Computed values

Within LDA, Ga3B3N4As2 (P3m1) is found to have a density of states within about 0.4 eV of the Fermi level of 0.268 states/eV per atom.
NaCoZr₂F₁₁ (C2/m, no. 12) (+1% uniaxial strain along [010]) was studied in GGA-PBEsol (remark: doubtful), where its energy relative to the unstrained cell equals 0.520 meV/atom.
When Ni (Fm-3m) is measured, the density is 8906 kg/m³ (293 K). Within GGA-PBE, hcp nickel (P6₃/mmc, no. 194) (spins alternating (0001) planes) is found to have a density of 8.966 g/cm³ and a mean distance to the nearest neighbour of 2.476 Å.
L10 PtZn (P4/mmm, no. 123) was studied in PET-OMAD-S (machine-learned potential), where its elastic constant C44 equals 80.13 GPa.